Relaxed structures from a DFT study of these cases:
- Mg on Ga's site with added H near the interface of amorphous HfO2 on amorphous InGaZnO4
- Mg on Ga's site near the interface of amorphous HfO2 on amorphous InGaZnO4

They can include metastable forms and reference structures, such as a clean host or a free molecule. Learned potentials proposed many of the starting structures, and made any amorphous part.

A periodic cell (Ga19HHf40In20MgO160Zn20, charge +1, net moment 1 μB), relaxed in r2SCAN:
261
Lattice="11 0 0 0 11 0 0 0 26.3517" pbc="T T T"
O 7.848 0.995 0.085
O 6.066 8.377 0.097
In 1.719 9.307 0.213
O 4.368 5.707 0.438
O 5.18 0.079 0.466
Ga 0.864 4.348 0.721
O 3.435 8.265 0.673
In 9.504 2.186 0.89
O 10.358 5.596 0.885
Zn 5.213 2.031 0.987
O 0.207 7.966 1.112
Zn 6.971 7.473 1.587
O 7.588 9.79 1.558
O 7.174 5.408 1.713
In 4.832 9.561 1.816
In 9.71 9.591 1.84
O 0.769 10.293 1.843
In 1.88 1.051 1.913
Zn 7.243 0.606 2.034
O 0.76 2.856 1.993
O 1.838 5.381 1.979
O 3.663 2.158 2.19
In 3.648 6.597 2.224
O 6.665 2.419 2.301
Ga 8.995 5.517 2.25
O 8.778 7.481 2.255
Ga 0.662 6.789 2.469
O 9.24 0.824 2.612
O 9.23 3.661 2.655
O 5.377 7.759 2.775
O 3.229 10.456 2.845
Zn 2.945 3.778 2.887
Zn 6.221 4.186 2.977
O 1.996 7.836 3.131
O 4.509 4.877 3.448
O 5.89 10.912 3.38
O 10.449 5.958 3.623
Ga 1.641 9.625 3.58
Zn 4.241 0.952 3.712
In 0.115 3.869 3.8
Zn 8.197 2.452 3.896
O 10.333 9.307 3.9
O 1.238 0.626 4.084
O 7.699 6.019 4.513
In 9.143 7.634 4.519
In 10.208 0.38 4.595
O 2.005 4.033 4.574
In 5.826 7.228 4.758
O 3.718 6.866 4.932
Ga 6.854 10.428 4.861
O 6.758 3.328 4.957
O 7.317 8.7 4.958
O 8.184 0.731 5.22
O 10.204 2.639 5.183
O 3.757 1.753 5.376
O 2.102 9.454 5.434
In 3.673 4.844 5.528
Ga 7.294 4.834 5.88
In 2.048 0.633 6.091
Zn 5.423 2.199 6.088
Ga 3.051 8.042 6.138
O 5.674 5.637 6.29
O 5.996 0.121 6.351
O 9.95 7.543 6.459
O 10.985 10.745 6.474
O 4.803 8.513 6.731
Zn 0.438 8.804 6.77
Ga 10.651 3.062 6.941
Ga 7.762 1.026 7.106
O 0.112 4.785 7.353
O 8.381 4.889 7.362
O 1.86 7.426 7.375
O 3.33 4.479 7.53
Ga 4.913 10.179 7.525
O 1.028 1.931 7.601
Ga 9.795 6.107 7.554
O 6.503 2.328 7.668
Zn 5.608 6.982 7.713
O 3.174 10.758 7.708
O 9.223 2.172 7.76
O 8.477 10.599 8.037
Zn 1.778 5.59 8.05
In 10.43 0.395 8.416
O 7.251 7.258 8.657
O 0.669 9.566 8.807
In 7.829 3.517 8.97
O 5.766 10.51 9.107
Zn 2.073 2.238 9.162
Ga 4.265 4.523 9.207
O 4.554 6.427 9.212
In 7.619 9.179 9.233
O 10.306 6.689 9.284
Ga 2.448 9.998 9.272
Zn 5.55 1.475 9.449
O 3.965 2.676 9.523
O 6.108 4.451 9.983
O 2.406 5.395 10.02
Ga 10.97 8.336 10.014
O 3.683 8.896 9.997
O 7.317 1.894 10.2
O 2.297 0.466 10.332
O 10.212 0.914 10.39
O 9.268 3.937 10.442
Ga 3.176 7.142 10.431
In 6.34 6.599 10.553
O 9.373 9.062 10.555
Ga 9.717 5.683 10.731
O 1.399 2.748 10.95
Mg 5.102 9.99 11.034
O 1.417 7.877 11.054
O 6.674 8.729 11.072
In 8.429 0.58 11.307
Zn 0.744 0.614 11.557
O 5.268 1.048 11.561
In 3.413 1.915 11.622
Ga 1.722 4.443 11.567
O 8.222 6.329 11.584
Zn 6.421 2.875 11.805
O 4.495 6.807 11.832
O 0.067 5.264 11.903
O 3.48 4.007 12.129
In 9.829 3.213 12.38
In 8.56 8.371 12.422
H 4.198 8.503 12.646
O 0.437 9.979 12.601
O 7.957 2.081 12.861
Ga 4.477 5.308 12.871
Ga 1.057 8.291 12.933
O 4.426 9.425 12.893
O 8.167 10.438 12.981
O 6.131 4.407 13.095
O 10.777 1.555 13.174
O 10.397 7.489 13.34
O 2.664 1.019 13.369
O 2.048 6.735 13.484
O 1.184 3.917 13.595
Zn 7.726 5.691 13.596
O 7.222 7.555 13.762
O 9.405 4.573 13.934
Zn 10.279 10.676 13.899
Hf 0.251 5.715 14.107
Zn 5.942 8.869 14.119
Zn 3.195 10.331 14.204
Hf 1.38 2.131 14.44
Hf 7.455 0.914 14.57
O 4.291 5.525 14.715
O 1.903 8.874 14.788
O 5.657 2.146 15.095
Hf 5.666 4.172 15.34
Hf 3.043 7.139 15.321
O 9.023 10.876 15.346
O 6.266 10.446 15.387
O 4.731 8.221 15.531
O 0.689 0.317 15.572
O 7.339 5.12 15.581
O 8.422 2.32 15.713
O 1.655 5.65 15.837
O 2.822 2.676 15.857
O 0.064 2.801 15.929
O 10.197 5.977 15.884
Hf 9.165 4.246 16.139
O 3.434 10.781 16.09
Hf 9.985 1.148 16.57
Hf 4.369 1.399 16.554
Hf 1.241 9.684 16.718
O 7.497 7.801 16.917
Hf 5.954 9.082 17.024
O 10.76 8.227 17.1
O 2.365 7.818 17.185
O 5.366 4.219 17.293
Hf 0.567 6.384 17.424
Hf 1.685 3.342 17.491
O 10.825 4.317 17.679
O 10.329 10.55 17.807
O 8.269 4.572 17.926
O 5.784 1.42 18.003
O 5.115 7.435 18.035
Hf 6.734 6.068 18.127
Hf 8.976 8.658 18.123
O 9.242 1.892 18.321
O 3.398 2.299 18.29
O 7.537 10.084 18.287
O 2.147 10.245 18.356
O 0.936 1.917 18.635
O 2.059 5.124 18.564
O 4.923 9.943 18.627
Hf 3.485 8.469 19.031
Hf 5.189 3.212 19.156
O 8.079 7.135 19.245
Hf 9.74 3.69 19.278
O 10.544 6.172 19.314
Hf 6.231 0.216 19.709
Hf 9.766 0.362 19.66
Hf 2.516 0.8 19.696
O 5.792 5.247 19.688
O 1.62 7.755 19.727
O 9.942 9.04 19.926
O 6.798 2.477 20.17
O 4.512 1.252 20.373
Hf 1.319 5.746 20.367
O 8.588 4.717 20.526
O 0.541 0.164 20.648
O 2.927 9.901 20.639
O 8.085 0.026 20.718
O 0.34 4.019 20.701
O 4.213 7.581 20.7
O 9.666 2.132 20.788
O 4.126 3.81 20.789
Hf 9.216 6.612 20.926
Hf 0.77 9.093 21.063
O 2.233 2.01 21.37
O 5.952 9.927 21.476
Hf 4.627 5.697 21.578
Hf 7.474 3.53 21.747
O 0.104 7.022 21.764
Hf 0.351 2.252 21.885
O 7.897 7.808 21.858
O 2.491 5.891 21.984
Hf 4.078 2.317 22.314
O 6.473 5.204 22.272
Hf 4.148 9.2 22.266
Hf 7.876 9.758 22.346
O 10.048 9.575 22.549
O 2.05 8.654 22.629
O 3.973 0.209 22.842
O 6.117 2.397 22.887
O 8.913 5.606 22.862
O 5.07 7.376 23.115
O 4.122 4.276 23.206
O 8.65 2.902 23.277
Hf 1.494 6.924 23.45
O 0.579 0.816 23.461
O 0.364 3.405 23.53
Hf 7.213 6.711 23.561
O 8.472 0.119 23.99
O 7.255 8.754 24.093
O 3.229 2.117 24.293
Hf 9.652 4.41 24.371
Hf 10.362 10.421 24.368
O 3.934 9.253 24.526
O 6.084 0.289 24.559
Hf 7.258 1.98 24.578
O 0.051 6.015 24.611
O 2.927 6.318 24.704
Hf 4.085 0.234 24.861
O 5.87 5.804 24.888
O 0.558 8.631 24.887
Hf 1.172 2.059 25.013
Hf 3.981 4.334 25.17
O 8.453 6.315 25.267
Hf 4.551 7.392 25.322
O 5.553 3.042 25.713
O 8.225 3.551 25.668
Hf 7.229 10.001 25.756
O 10.747 0.808 25.922
O 10.731 3.346 25.934
Hf 10.116 7.267 25.883
O 9.258 9.257 25.929
O 2.244 3.682 26.012
O 2.353 0.389 26.109
Zn 6.838 4.815 26.259

A periodic cell (Ga19HHf40In20MgO160Zn20, charge +2), relaxed in r2SCAN:
261
Lattice="11 0 0 0 11 0 0 0 26.3517" pbc="T T T"
O 7.82 1.043 0.065
O 6.013 8.383 0.11
In 1.705 9.311 0.226
O 4.363 5.705 0.429
O 5.17 0.066 0.457
Ga 0.843 4.333 0.733
O 3.413 8.26 0.679
In 9.482 2.16 0.887
O 10.346 5.585 0.874
Zn 5.233 2.007 0.99
O 0.197 7.956 1.12
O 7.605 9.761 1.537
Zn 6.971 7.501 1.587
O 7.174 5.422 1.681
In 4.838 9.546 1.822
In 1.887 1.04 1.902
In 9.689 9.572 1.851
O 0.749 10.29 1.853
O 0.77 2.849 2.008
O 1.833 5.365 1.993
Zn 7.252 0.57 2.089
O 3.661 2.149 2.191
Ga 8.987 5.496 2.235
In 3.641 6.584 2.215
O 8.78 7.446 2.292
O 6.6 2.39 2.383
Ga 0.662 6.78 2.476
O 9.249 0.851 2.64
O 9.226 3.653 2.655
O 5.365 7.732 2.801
O 3.22 10.443 2.834
Zn 2.939 3.764 2.902
Zn 6.186 4.195 2.855
O 1.998 7.819 3.155
O 5.859 10.816 3.436
O 4.521 4.855 3.462
O 10.467 5.924 3.631
Ga 1.645 9.613 3.577
Zn 4.261 0.942 3.694
Zn 8.145 2.437 3.831
In 0.117 3.848 3.807
O 10.322 9.293 3.916
O 1.259 0.594 4.097
O 7.698 5.968 4.542
In 9.152 7.586 4.484
In 10.218 0.377 4.575
O 2.015 3.984 4.615
In 5.81 7.129 4.752
Ga 6.85 10.344 4.877
O 3.705 6.761 4.974
O 6.838 3.249 5.066
O 7.315 8.612 5.099
O 8.195 0.643 5.231
O 10.263 2.594 5.207
O 3.79 1.748 5.381
O 2.083 9.404 5.461
In 3.712 4.73 5.561
Ga 7.319 4.797 5.92
Zn 5.494 2.14 6.037
In 2.072 0.621 6.073
Ga 3.019 7.962 6.128
O 5.68 5.57 6.341
O 6.023 0.066 6.385
O 9.993 7.495 6.422
O 10.989 10.74 6.478
Zn 0.443 8.787 6.711
O 4.744 8.45 6.757
Ga 10.722 2.996 6.947
H 7.584 8.053 6.966
Ga 7.805 0.977 7.068
O 0.172 4.715 7.369
O 8.395 4.905 7.431
O 1.856 7.338 7.396
Ga 9.884 6.053 7.509
Ga 4.91 10.11 7.511
O 3.429 4.353 7.623
O 1.091 1.884 7.661
O 6.536 2.263 7.697
O 3.211 10.818 7.715
O 9.252 2.151 7.768
Zn 5.545 6.924 7.77
O 7.376 7.666 7.84
Zn 1.856 5.497 8.026
O 8.484 10.632 8.134
In 10.464 0.358 8.416
O 0.685 9.525 8.8
In 7.88 3.427 8.957
O 5.753 10.46 9.118
Zn 2.198 2.132 9.196
Ga 2.446 9.987 9.214
Zn 5.572 1.399 9.267
Ga 4.337 4.471 9.303
O 10.345 6.632 9.26
In 7.679 9.14 9.264
O 4.738 6.346 9.355
O 4.092 2.59 9.742
O 3.649 8.769 9.765
O 2.497 5.314 10.018
Ga 0.044 8.259 10.004
O 6.234 4.422 10.059
O 7.097 1.894 10.347
O 2.405 0.374 10.393
O 10.236 0.902 10.382
Ga 3.188 7.092 10.401
O 9.217 3.858 10.515
O 9.433 8.992 10.522
Ga 9.771 5.601 10.693
Mg 5.062 9.618 10.827
O 6.622 8.431 10.861
O 1.534 2.645 10.984
In 6.277 6.351 11.101
O 1.472 7.819 11.088
In 8.436 0.655 11.285
Zn 0.783 0.568 11.531
Ga 1.779 4.35 11.553
O 8.37 6.348 11.574
In 3.526 1.823 11.749
Zn 6.782 3.327 11.763
O 0.127 5.183 11.866
O 4.377 6.9 11.894
O 5.202 0.391 11.958
O 3.535 4.064 12.254
In 8.804 8.371 12.44
In 9.966 3.23 12.451
O 0.447 9.912 12.566
O 4.743 10.162 12.727
O 8.066 2.167 12.815
O 8.115 10.418 12.869
O 6.289 4.717 13.031
Ga 1.213 8.295 13.001
O 10.87 1.512 13.133
Ga 3.804 5.671 13.111
O 10.565 7.454 13.381
O 2.745 0.987 13.48
O 2.192 6.666 13.532
O 1.194 3.89 13.607
Zn 7.884 5.835 13.732
O 7.338 7.652 13.663
Zn 6.133 9.072 13.801
Zn 10.431 10.687 13.927
O 9.443 4.594 13.971
Hf 0.325 5.696 14.168
Zn 3.417 10.31 14.376
Hf 7.508 0.957 14.479
Hf 1.412 2.093 14.486
O 5.723 2.18 14.85
O 4.321 5.63 14.873
O 4.574 8.545 14.92
O 1.901 8.9 14.874
Hf 5.758 4.231 15.104
O 6.481 10.443 15.258
O 9.125 10.957 15.262
O 0.744 0.352 15.613
O 8.382 2.357 15.712
O 7.329 5.265 15.721
Hf 3.144 7.264 15.663
O 2.773 2.699 15.87
O 10.998 2.838 15.859
O 1.64 5.725 15.876
O 10.161 6.005 15.855
Hf 9.232 4.214 16.141
O 4.003 10.842 16.195
Hf 4.533 1.706 16.543
Hf 9.985 1.209 16.584
Hf 5.529 9.313 16.719
Hf 0.976 9.676 16.811
O 5.236 3.806 16.964
O 7.173 8.108 17.04
O 10.478 8.236 17.121
O 4.426 7.64 17.315
O 1.997 7.89 17.28
Hf 0.425 6.43 17.444
Hf 1.741 3.455 17.507
O 10.838 4.348 17.631
O 10.354 10.618 17.823
O 8.352 4.634 17.913
Hf 6.976 6.101 17.878
O 5.784 1.396 18.036
Hf 8.815 8.825 18.169
O 2.168 10.331 18.233
O 9.268 2.01 18.303
O 3.406 2.412 18.329
O 0.957 2.028 18.597
O 2.03 5.236 18.582
O 7.831 10.517 18.569
O 5.06 9.81 18.679
Hf 3.33 8.562 19.014
Hf 5.228 3.292 19.101
O 5.77 5.293 19.151
O 8.106 7.158 19.154
Hf 9.809 3.773 19.323
O 10.503 6.124 19.337
Hf 2.482 0.896 19.648
Hf 9.536 0.446 19.675
Hf 6.189 0.232 19.8
O 1.491 7.866 19.782
O 9.822 9.082 19.963
O 6.79 2.563 20.163
O 4.484 1.3 20.378
Hf 1.29 5.836 20.393
O 8.547 4.763 20.488
O 0.429 0.234 20.596
O 4.124 7.549 20.567
O 2.895 9.991 20.587
O 0.369 4.058 20.729
O 9.621 2.226 20.786
O 4.226 3.923 20.764
Hf 9.168 6.642 20.93
O 7.993 0.203 20.972
Hf 0.623 9.197 21.107
O 2.215 2.064 21.34
O 5.897 9.899 21.488
Hf 4.504 5.785 21.671
Hf 7.471 3.572 21.758
O 0.024 7.038 21.788
Hf 0.325 2.243 21.878
O 7.855 7.829 21.855
O 2.421 5.95 22.035
O 6.413 5.282 22.133
Hf 4.068 2.371 22.291
Hf 4.061 9.272 22.25
Hf 7.815 9.779 22.416
O 1.981 8.722 22.599
O 10.012 9.569 22.574
O 3.947 0.247 22.829
O 8.827 5.561 22.848
O 6.082 2.468 22.887
O 4.968 7.407 23.076
O 4.05 4.323 23.209
O 8.633 2.882 23.287
O 0.56 0.811 23.448
O 0.337 3.392 23.53
Hf 7.171 6.719 23.538
Hf 1.43 7.003 23.494
O 8.454 0.09 24.035
O 7.175 8.739 24.118
O 3.21 2.139 24.277
Hf 9.627 4.397 24.37
Hf 10.339 10.423 24.398
O 6.068 0.3 24.541
O 3.883 9.286 24.511
Hf 7.234 2.001 24.595
O 10.995 6.025 24.59
O 2.867 6.372 24.73
O 5.814 5.82 24.832
Hf 4.075 0.264 24.861
O 0.549 8.622 24.896
Hf 1.155 2.062 25.002
Hf 3.953 4.342 25.186
O 8.41 6.341 25.253
Hf 4.515 7.43 25.312
O 5.516 3.045 25.715
O 8.188 3.595 25.653
Hf 7.211 10.02 25.792
O 10.746 0.796 25.925
O 10.704 3.33 25.94
Hf 10.084 7.261 25.892
O 9.246 9.241 25.914
O 2.216 3.688 26.011
O 2.343 0.398 26.11
Zn 6.826 4.886 26.216

A periodic cell (Ga19HHf40In20MgO160Zn20, charge +1, net moment 1 μB), relaxed in r2SCAN:
261
Lattice="11 0 0 0 11 0 0 0 26.3517" pbc="T T T"
O 7.857 1.004 0.115
O 6.075 8.392 0.124
In 1.735 9.307 0.214
O 4.397 5.709 0.426
O 5.201 0.086 0.461
Ga 0.888 4.35 0.712
O 3.449 8.262 0.659
In 9.533 2.193 0.88
O 10.382 5.6 0.882
Zn 5.212 2.042 0.967
O 0.215 7.964 1.117
Zn 6.955 7.431 1.585
O 7.604 9.814 1.571
O 7.183 5.39 1.705
In 4.846 9.554 1.798
In 9.723 9.572 1.836
O 0.778 10.29 1.848
In 1.884 1.054 1.886
Zn 7.244 0.621 2.032
O 0.761 2.855 1.984
O 1.85 5.375 1.988
O 3.663 2.165 2.176
Ga 9.009 5.514 2.225
In 3.658 6.59 2.197
O 6.649 2.414 2.308
O 8.761 7.474 2.26
Ga 0.672 6.787 2.475
O 9.235 0.848 2.63
O 9.237 3.664 2.64
O 5.37 7.75 2.783
O 3.245 10.462 2.825
Zn 2.959 3.779 2.9
Zn 6.232 4.188 2.983
O 2.013 7.836 3.126
O 5.902 10.913 3.374
O 4.521 4.876 3.466
O 10.45 5.955 3.619
Ga 1.671 9.628 3.568
Zn 4.25 0.959 3.687
In 0.114 3.863 3.791
Zn 8.226 2.446 3.891
O 10.303 9.292 3.898
O 1.233 0.621 4.077
O 7.671 5.995 4.529
In 9.114 7.617 4.513
In 10.201 0.356 4.587
O 2 4.013 4.582
In 5.801 7.188 4.762
Ga 6.837 10.4 4.865
O 6.777 3.304 4.958
O 3.701 6.838 4.959
O 7.282 8.67 4.969
O 8.173 0.694 5.229
O 10.182 2.635 5.171
O 3.76 1.752 5.358
O 2.113 9.46 5.421
In 3.654 4.819 5.56
Ga 7.278 4.812 5.899
Zn 5.44 2.179 6.043
In 2.04 0.631 6.072
Ga 3.025 8.032 6.138
O 5.649 5.595 6.317
O 5.976 0.089 6.364
O 9.909 7.525 6.458
O 10.966 10.722 6.473
O 4.77 8.489 6.767
Zn 0.399 8.783 6.767
Ga 10.63 3.054 6.93
Ga 7.75 0.995 7.092
O 1.81 7.41 7.343
O 0.084 4.773 7.362
O 8.361 4.861 7.384
Ga 4.875 10.159 7.538
O 1.011 1.921 7.572
O 3.296 4.452 7.574
Ga 9.765 6.098 7.565
O 6.492 2.309 7.654
Zn 5.576 6.955 7.736
O 3.144 10.777 7.705
O 9.207 2.147 7.752
Zn 1.744 5.593 8.066
O 8.436 10.582 8.057
In 10.401 0.372 8.412
O 7.242 7.232 8.646
O 0.615 9.545 8.812
In 7.837 3.464 8.981
Zn 2.045 2.237 9.131
Ga 4.239 4.498 9.247
Ga 2.383 10.003 9.246
O 5.684 10.515 9.153
Zn 5.542 1.478 9.342
O 4.573 6.369 9.269
O 10.294 6.685 9.29
In 7.617 9.146 9.256
O 3.969 2.633 9.552
O 3.604 8.812 9.841
O 6.112 4.386 10.047
O 2.362 5.426 10.03
Ga 10.939 8.333 10.058
O 7.233 1.855 10.217
O 2.274 0.459 10.332
O 10.198 0.908 10.377
O 9.228 3.921 10.47
Ga 3.144 7.125 10.482
In 6.369 6.534 10.559
O 9.33 9.043 10.582
Ga 9.682 5.677 10.727
O 1.383 2.801 10.893
Mg 4.983 9.714 10.912
O 1.401 7.91 11.09
O 6.629 8.655 11.053
In 8.435 0.634 11.351
Zn 0.715 0.586 11.585
In 3.312 1.985 11.607
Ga 1.676 4.479 11.588
O 8.224 6.342 11.6
O 5.253 1.281 11.834
Zn 6.485 3.047 11.805
O 0.018 5.277 11.913
O 4.517 6.865 11.874
O 3.465 4.071 12.085
In 9.821 3.25 12.44
H 5.13 0.522 12.471
In 8.553 8.402 12.49
O 0.278 9.955 12.569
O 4.58 9.922 12.8
O 7.941 2.15 12.868
Ga 4.457 5.339 12.885
Ga 1.027 8.327 12.967
O 8.1 10.485 13.004
O 6.132 4.509 13.125
O 10.74 1.557 13.161
O 2.562 1.023 13.289
O 10.372 7.493 13.38
Zn 5.582 8.468 13.448
O 2.006 6.708 13.46
O 1.148 3.909 13.574
Zn 7.728 5.755 13.662
O 7.18 7.59 13.784
Zn 10.221 10.708 13.931
O 9.376 4.607 13.979
Hf 0.217 5.729 14.126
Zn 3.288 10.345 14.142
Hf 1.376 2.126 14.461
Hf 7.41 0.969 14.614
O 4.25 5.545 14.723
O 1.889 8.897 14.701
O 5.636 2.259 15.045
O 4.699 8.27 15.248
Hf 2.995 7.152 15.261
Hf 5.656 4.242 15.369
O 8.939 10.875 15.393
O 0.633 0.321 15.515
O 8.401 2.356 15.712
O 7.33 5.202 15.658
O 6.081 10.845 15.728
O 2.845 2.618 15.831
O 1.639 5.669 15.824
O 0.042 2.8 15.922
O 10.185 6.019 15.91
O 3.332 10.755 16.062
Hf 9.177 4.269 16.179
Hf 4.511 1.28 16.51
Hf 9.971 1.153 16.571
Hf 5.817 9.046 16.745
Hf 1.307 9.754 16.696
O 7.504 8.075 16.908
O 2.394 7.876 17.12
O 10.799 8.276 17.114
O 5.369 4.267 17.313
Hf 0.588 6.421 17.428
Hf 1.754 3.36 17.469
O 10.88 4.347 17.643
O 10.458 10.612 17.836
O 5.063 7.402 17.859
O 5.836 1.468 18.034
O 8.297 4.626 17.951
Hf 6.737 6.11 18.114
Hf 9.032 8.77 18.12
O 9.317 2.001 18.301
O 3.458 2.285 18.254
O 2.233 10.269 18.348
O 2.11 5.149 18.544
O 5.094 9.913 18.517
O 7.953 10.417 18.572
O 1.016 1.99 18.659
Hf 3.534 8.501 18.987
Hf 5.207 3.221 19.129
O 8.106 7.188 19.17
Hf 9.817 3.805 19.292
O 10.584 6.122 19.312
Hf 9.641 0.448 19.639
Hf 6.291 0.249 19.735
Hf 2.54 0.85 19.666
O 5.826 5.3 19.671
O 1.658 7.771 19.675
O 9.967 8.89 19.98
O 6.824 2.503 20.158
O 4.54 1.268 20.367
Hf 1.382 5.762 20.358
O 8.625 4.802 20.536
O 0.479 0.175 20.613
O 4.26 7.598 20.639
O 2.971 9.921 20.609
O 0.423 4.031 20.718
O 9.651 2.234 20.773
O 4.15 3.83 20.77
O 8.091 0.177 20.935
Hf 9.255 6.723 20.882
Hf 0.795 9.12 21.017
O 2.255 1.99 21.383
O 5.968 9.918 21.44
Hf 4.677 5.716 21.557
Hf 7.549 3.531 21.711
O 0.16 7.029 21.746
O 7.883 7.829 21.849
Hf 0.363 2.243 21.858
O 2.55 5.932 21.974
Hf 4.171 9.213 22.23
Hf 4.111 2.332 22.294
O 6.513 5.192 22.263
Hf 7.882 9.776 22.388
O 2.066 8.687 22.604
O 10.033 9.56 22.584
O 4.01 0.216 22.829
O 6.158 2.413 22.874
O 8.963 5.651 22.866
O 5.084 7.374 23.08
O 4.15 4.282 23.191
O 8.69 2.906 23.274
Hf 1.525 6.953 23.428
O 0.587 0.814 23.455
O 0.392 3.398 23.512
Hf 7.25 6.703 23.538
O 8.489 0.121 24.051
O 7.25 8.746 24.12
O 3.251 2.122 24.283
Hf 9.684 4.422 24.349
Hf 10.389 10.421 24.373
O 3.964 9.256 24.508
O 6.105 0.299 24.555
Hf 7.279 1.995 24.556
O 0.093 6.025 24.604
O 2.956 6.333 24.695
Hf 4.104 0.237 24.843
O 5.898 5.82 24.875
O 0.584 8.641 24.888
Hf 1.192 2.073 24.99
Hf 3.999 4.345 25.151
O 8.479 6.312 25.274
Hf 4.582 7.403 25.293
O 5.575 3.056 25.703
O 8.252 3.55 25.656
Hf 7.247 10.012 25.76
O 10.774 0.825 25.933
O 10.758 3.362 25.918
Hf 10.141 7.264 25.871
O 9.277 9.255 25.947
O 2.27 3.686 26.008
O 2.373 0.381 26.101
Zn 6.857 4.809 26.238
